B2GP-PLYP-D3(BJ)//ωB97X-D3(BJ) gives the gas-phase reaction e + (NbF5)2 → NbF5 + NbF5⁻ (dissociative attachment) (remark: not checked against measurements) a thermochemical threshold energy at 0 K of -0.77 eV.